Simulation summary

Within MS-B86bl, Ag2CuAl5 (Cmmm, orthorhombic) is found to have a density of electronic states g(E) within roughly 0.4 eV on either side of the Fermi level of 0.351 states/eV per atom.